α-MoSi2 (I4/mmm), Ag-for-Mo substitution (Ag_Mo) | RPBE (remark: not checked against measurements) | lowest principal value of the force dipole tensor (positive when it dilates the crystal): 5.6 eV | median of the three elastic dipole tensor eigenvalues (positive when the crystal tends to expand): 9.4 eV | largest principal value of the elastic dipole tensor (positive for lattice expansion): 9.4 eV
Si adsorbed on free-standing single-layer 2H-MoSe2 | HSE06 (remark: the same atoms are lower as another defect; such sites, shapes and spins missed their lab check) | total spin magnetisation (q = +2): 0.0 Bohr magnetons | minimum Si–Se distance for defect charge +2: 2.43 angstrom | perpendicular height of the Si atom above the sheet's outermost atomic plane for q = +2: 1.37 angstrom | Bader partial charge on the Si atom, cell charge +2: 1.05 e | total spin magnetisation (q = +1): 1 Bohr magnetons | minimum Si–Se distance for defect charge +1: 2.41 angstrom
gas-phase reaction [BeMe2]2 → 2 BeMe2 | a collision-limit estimate on PBE0-D3(BJ) (remark: not checked against measurements) | log10(k∞,max/s⁻¹) at 200 °C: 8.6 | log10(k∞,max/s⁻¹) at 300 °C: 10.1 | log10(k∞,max/s⁻¹) at 400 °C: 11.2
CCHC(a) → CHC(a) + C(a) on the iridium (211) surface | RPBE//rev-vdW-DF2 (remark: not checked against measurements) | reaction energy with each species adsorbed separately: -0.46 eV
gas-phase reaction Sc(NMe2)3 + H2O → Sc(NMe2)2(OH) + HNMe2 | ωB97M(2)//PBE0-D3(BJ) (remark: not checked against measurements; a structure keeps a stray imaginary mode) | reaction enthalpy ΔH_r at T = 298 K: -75.0 kJ mol⁻¹
the transition state of the gas-phase silylation WCl5 + SiH4 → W(SiH3)Cl4 + HCl, doublet path | ωB97X-D3(BJ) | interatomic distance R(H-Cl) of the incipient bond: 1.44 angstrom | Mayer bond order (MBO) of the H–Cl bond being formed: 0.56
Cs7O (P-6m2), r2SCAN-relaxed structure | r2SCAN with spin–orbit coupling + Boltzmann transport with a constant mean free path (remark: the same calculation in r2SCAN missed its lab check) | low-field ordinary Hall constant at 295 K for a field applied along the a direction (positive if hole-like): -16.6 ×10⁻¹⁰ m³/C | initial slope dρ_H/dB of the ordinary Hall resistivity at 295 K for B ∥ c (negative if electron-like): -2.06 ×10⁻¹⁰ m³/C | orientation-averaged normal Hall coefficient at 295 K (low field, negative for n-type conduction): -11.8 ×10⁻¹⁰ m³/C
amorphous InGaZnO4 (cooled at 270 K/ps), O atom (neighbours In at 2.06 Å (which has 5 O), In at 2.06 Å (5 O), In at 2.10 Å (5 O); 3.3 Å from the defect) at an O vacancy (charge 0; the missing O was bonded to 2 In and 1 Ga; nearest metals Ga at 1.6 Å, In at 1.7 Å, In at 2.5 Å, In at 3.5 Å and In at 3.5 Å), 1 eV broadening, energy scale calibrated to ZnO's measured peak | LAK with a full core hole on r2SCAN geometries (remark: such values missed their lab check; a learned potential made the glass) | E_onset (O K-edge, σ = 0.25 Mb): 531.20 eV | center of mass of the O K-edge XAS spectrum between 528 and 548 eV: 538.64 eV | position of the 1st of 3 absorption peaks at the O K edge: 532.4 eV | O K-edge absorption peak energy (2nd of 3 peaks): 536.4 eV | E_peak (O K-edge absorption, peak 3 of 3): 544.5 eV
clean Si(001)-2×1, with its top layer of P, neutral Sn atom on Si's site, 2.36 nm² supercell | HSE06-D3(BJ)//r2SCAN+rVV10 (remark: its k-points omit Γ, so the gap may be too wide) | calculated gap of the thin slab with its surface states (with Sn in the second atomic layer): 1.63 eV | highest occupied level of the slab (with Sn in the second atomic layer, relative to vacuum): -6.08 eV | lowest unoccupied level of the slab (with Sn in the second atomic layer, relative to vacuum): -4.45 eV | calculated gap of the thin slab with its surface states (with Sn in the third atomic layer (between the dimer rows)): 1.60 eV | highest occupied level of the slab (with Sn in the third atomic layer (between the dimer rows), relative to vacuum): -6.07 eV | lowest unoccupied level of the slab (with Sn in the third atomic layer (between the dimer rows), relative to vacuum): -4.47 eV
the aqueous cleavage of the Si-Si bond of SiH2(SiH3)-SiH3 (a cluster model of silicon) by HCl, 3 further explicit waters, etchant at 1 mol/L, its parts already together, direct path with no adduct | r2SCAN-D4/SMD//B3LYP-D4 (remark: this method missed its lab check) | relative Gibbs energy of the pre-reactive complex (25 °C, separated reactants as zero): 29.5 kJ mol⁻¹ | Gibbs energy of the transition state relative to the separated reactants (Si-Cl forms, Si-Si breaks and H transfer, 25 °C): 133.0 kJ/mol | product-complex free energy at 25 °C, referenced to the free reactants: -11.0 kJ mol⁻¹
hydroxylated α-cristobalite SiO2(101) (single silanols, 4.9 OH/nm²), band of the Si-O stretch of OH bonded to Hf and Si (mixed with the motion of the slab's own bonds; one mode per cell) at the reacting site before the step Hf-O-H* + SiH3(NiPr2) → Hf-O-SiH3* + HNiPr2 (earlier: HfCl4 binds at O-H and loses Cl as HCl, then H2O replaces the grafted group's Cl with OH, releasing HCl (three times)), cell area 1.6 nm² | r2SCAN+rVV10 (remark: not checked against measurements) | integrated IR absorption intensity per cell, polarised along the surface normal: 41 km/mol
bcc Ta, F diffusing interstitially, path: the lowest for long-range travel | r2SCAN | activation barrier for hopping: 0.49 eV
the gas-phase dissociation ScCl3(SMe2)⁻ → ScCl2(SMe2) + Cl⁻ | ωB97M-V//ωB97X-D3(BJ) (remark: not checked against measurements) | E_diss at 0 K: 2.59 eV
the gas-phase dissociation Ru(PH3) → Ru + PH3 | ωB97M-V//ωB97X-D3(BJ) (remark: not checked against measurements; a species has a lower, rearranged form; an atom's spin-orbit lowering may be too small) | bond dissociation energy at 0 K: 1.26 eV
gas-phase dissociative ionization e⁻ + Rh(hfac)(CO) → Rh(hfac)⁺ + CO + 2 e⁻, hfac: hexafluoroacetylacetonato | r2SCAN-D4//ωB97X-D3(BJ) (remark: not checked against measurements) | thermochemical reaction threshold ΔE(0 K): 10.39 eV
gas-phase reaction MoCl5(OiPr) → MoCl5 + OiPr | a collision-limit estimate on CCSD(T)//PBE0-D3(BJ) (remark: not checked against measurements) | log10(k∞,max/s⁻¹) at 200 °C: -3.6 | log10(k∞,max/s⁻¹) at 300 °C: 0.5 | log10(k∞,max/s⁻¹) at 400 °C: 3.4